Within r2SCAN, the recoil ejection of ZrF from the surface of fluorinated m-ZrO2 (001) bearing 7.5 bridge-bonded F per nm² (outward-normal kick to the whole ZrF group incl. shared ligands, 4 Zr-O, 1 Zr-F and 1 F-Zr bonds to the surface, Zr 1.14 Å below the highest atom, 1.07 nm² cell, 0 K) is found to have a mean partial charge from Bader analysis on the fluorine attached to it before momentum transfer of -0.77 e, a mean partial charge from Bader analysis on the oxygen attached to it before momentum transfer of -1.29 e and a mean partial charge from Bader analysis on the zirconium attached to it before momentum transfer of 2.69 e.